First-principles data

Crystal & Space group & Case & Method & Remark & Result & expt. \\
\hline
RbPbSbCl$_6$ & P312 & - & MVS & - & electron effective mass 0.89 m₀ & - \\
SrAg$_2$PbGe (strontium silver lead germanide) & C2 & - & DFT (r2SCAN) & - & atomic volume 24 Å³/atom & - \\
NbWS4 & P2/m & - & PET-OMAD-S (machine-learned potential) & doubtful: it includes the strain energy of another functional's geometry & ΔE$_f$ -0.8 eV/atom & - \\
MgNi3S4 & P-43m & on the lattice of MnNi3S4 & hybrid DFT (HSE06) & - & average DOS within approximately ±0.2 eV of the Fermi level 0.548 states/eV per atom & - \\
HfPtS$_2$Se$_2$ & C2/m & - & rVV10 & - & Hill shear modulus 16.70 GPa; Hill-averaged Young's modulus 43.66 GPa; Hill-averaged Poisson ratio 0.307 & - \\
CsMgN$_3$O$_6$ & R3 & - & r2SCAN0+SOC & - & atomic volume 13 Å³/atom & - \\
RbCd$_4$P$_2$Sb & R-3m & - & DFT (r2SCAN) & - & lowest zone-centre optic mode frequency (negative when imaginary) 31.80 cm⁻¹ & - \\
GaAl$_3$P$_2$Sb$_2$ & R3m & +1.2% shear deformation between [11-20] and [1-100] & DFT (r2SCAN) & - & average nearest-neighbor distance ⟨d$_{NN}$⟩ 2.463 Å; shortest bond length from P to its first coordination sphere 2.369 Å; maximum first-shell P–neighbour separation r$_{max}$ 2.489 Å & - \\
AlGa$_3$O$_4$F$_4$ & P3m1 & - & HSE06+D3(BJ) & - & bulk elastic modulus 175 GPa & - \\
MgSc$_2$CAs & P4/mmm & - & DFT (PBEsol) & - & bulk elastic modulus 102 GPa & - \\
ordered PbSe$_{0.8}$Te$_{0.2}$ & R-3m & - & HISS & - & atomic volume 30 Å³/atom & - \\
In$_3$Sn$_2$GeSb$_3$ & R3 & - & hybrid DFT (HSE06) & - & ΔE$_f$ 0.0 eV/atom & - \\
AgBi3S6 & P-1 & -1.6% uniaxial strain along [010] & DFT (r2SCAN) & - & atomic volume 25 Å³/atom & - \\
Na6O2S & P-31m & - & DFT (PBEsol) & - & ΔE$_f$ -1.1 eV/atom & - \\
Mg$_2$Cd$_4$ZnSe$_7$ (magnesium cadmium zinc selenide) & R3m & - & DFT (PBEsol) & - & calculated smallest direct gap 0.855 eV & - \\
LaPtAs & P-6m2 & - & vdW-DF2 & without LO-TO splitting & maximum zone-center phonon frequency (no LO-TO splitting) 150 cm⁻¹ & - \\
ordered GaAs$_{0.25}$Sb$_{0.75}$ & P3m1 & lattice parameters set to In$_4$AsSb$_3$ values & hybrid DFT (HSE06) & - & calculated band gap 0.0 eV & unstrained GaAs0.25Sb0.75 (alloy, F-43m): band gap = 0.68 eV (polycrystal, 300 K, optical) \\
Mo2IrSi3 & P4/mmm & +1% biaxial strain in the (110) plane & DFT (PBEsol) & without LO-TO splitting & maximum zone-center phonon frequency (no LO-TO splitting) 367 cm⁻¹ & - \\
Ru$_5$PdSi$_4$ (ruthenium palladium silicide) & P4/mmm & - & DFT (PBEsol) & without LO-TO splitting & maximum zone-center phonon frequency (no LO-TO splitting) 460 cm⁻¹ & - \\
Pb$_5$Si$_2$C & P3m1 & - & SevenNet-0 (machine-learned potential) & - & ΔE$_f$ 0.6 eV/atom & - \\
ScInW$_2$N$_6$ (scandium indium tungsten nitride) & Pm & - & DFT (PBEsol) & - & crystal density 7.236 g/cc; average nearest-neighbor distance ⟨d$_{NN}$⟩ 1.914 Å; unit-cell edge length a 5.323 Å; lattice constant b 3.481 Å; c-axis length 7.949 Å; β (conventional cell) 107.7 deg & - \\
MgAg2SiS4 & I-42m & at 1 GPa & DFT (PBEsol) & - & lowest zone-centre optic mode frequency (negative when imaginary) 47.09 cm⁻¹; ε$_∞$ (isotropic average) 6.123; orientationally averaged refractive index in the long-wavelength limit 2.474; refractive index difference n$_e$ − n$_o$ 0.141 & - \\
HfTiCN & Pmma & - & SCAN & - & atomic volume 11 Å³/atom & - \\
RbNaMgO2 & C2/c & -1.5% biaxial strain in the (001) plane & r2SCAN+D3(BJ) & without LO-TO splitting & maximum zone-center phonon frequency (no LO-TO splitting) 605 cm⁻¹ & - \\
GeGaAsS & P3m1 & - & rev-vdW-DF2 & - & ΔE$_f$ -0.3 eV/atom & - \\
Pd$_2$Tl$_3$ intermetallic & P-3m1 & under biaxial strain of -0.8% in the (10-10) plane & DFT (PBEsol) & - & atomic volume 21 Å³/atom & - \\
B$_5$Bi$_2$As$_2$Sb & R3m & - & TASK & - & calculated band gap 0.6 eV & - \\
BaCaMo$_4$O$_8$ (barium calcium molybdenum oxide) & Amm2 & - & DFT (r2SCAN) & - & mean bond length at the Ba site for 6-fold coordination 2.662 Å & - \\
LiLu2RuO6 & P21/c & -2.4% uniaxial strain along [010], other dimensions held & DFT (r2SCAN) & - & magnetic moment per atom 0.3 μB per atom & - \\
Ba2RuSnO6 & P4/mmm & - & DFT (r2SCAN) & doubtful & lowest zone-centre optic mode frequency (negative when imaginary) 97.24 cm⁻¹ & - \\
Ba$_3$SrTa$_2$O$_9$ (barium strontium tantalum oxide) & P-3m1 & - & DFT (PBEsol) & without LO-TO splitting & maximum zone-center phonon frequency (no LO-TO splitting) 828 cm⁻¹ & - \\
Ba$_4$P$_2$ClBr & P2/m & - & GAM & doubtful & harmonic average of the effective mass of holes over crystal directions 1.833 m₀ & - \\